MgCd3(SeO3)4 (P-1) was studied in DFT (r2SCAN), where its pressure derivative of the band gap equals 37.6 meV/GPa, its calculated band gap volume deformation potential equals -1.82 eV, its calculated derivative of the smallest direct gap with respect to ln V equals -1.62 eV and its bulk modulus under hydrostatic loading equals 48.3 GPa.
SrCaSn2O6 (Pmc21) was studied in DFT (r2SCAN), where its pressure derivative of the band gap equals 61.5 meV/GPa, its calculated band gap volume deformation potential equals -10.0 eV, its calculated derivative of the smallest direct gap with respect to ln V equals -10.4 eV and its bulk modulus under hydrostatic loading equals 163 GPa.
yttrium silver oxide (YAgO3) (Pbcm) was studied in DFT (r2SCAN), where its pressure derivative of the band gap equals 9.8 meV/GPa, its calculated band gap volume deformation potential equals -1.20 eV, its calculated derivative of the smallest direct gap with respect to ln V equals -1.20 eV and its bulk modulus under hydrostatic loading equals 122 GPa.
Within DFT (r2SCAN), Sn2(PO4)2(SO4) (Cc) is found to have a pressure derivative of the band gap of 160 meV/GPa, a calculated band gap volume deformation potential of -8.11 eV, a calculated derivative of the smallest direct gap with respect to ln V of -8.11 eV and a bulk modulus under hydrostatic loading of 50.7 GPa.
Mn2FeV3(PO4)6 (P1) was studied in r2SCAN+U, where its pressure derivative of the band gap equals -5.8 meV/GPa, its calculated band gap volume deformation potential equals 0.84 eV, its calculated derivative of the smallest direct gap with respect to ln V equals 0.87 eV, its relative change in magnetic moment per unit volumetric strain, (dM/M)/(dV/V) equals 0.16 and its bulk modulus under hydrostatic loading equals 144 GPa.
Within r2SCAN+rVV10, C10H22O4 (P21/c) is found to have a pressure derivative of the band gap of 227 meV/GPa, a calculated band gap volume deformation potential of -3.68 eV and a bulk modulus under hydrostatic loading of 16.2 GPa.
Within DFT (r2SCAN), NaBS2O8 (P2/c) is found to have a pressure derivative of the band gap of 91.3 meV/GPa, a calculated band gap volume deformation potential of -2.71 eV, a calculated derivative of the smallest direct gap with respect to ln V of -2.71 eV and a bulk modulus under hydrostatic loading of 29.7 GPa.
Within DFT (r2SCAN), BiMoO4F (P2_1/c) is found to have a pressure derivative of the band gap of -88.0 meV/GPa, a calculated band gap volume deformation potential of 5.51 eV, a calculated derivative of the smallest direct gap with respect to ln V of 4.37 eV and a bulk modulus under hydrostatic loading of 62.7 GPa.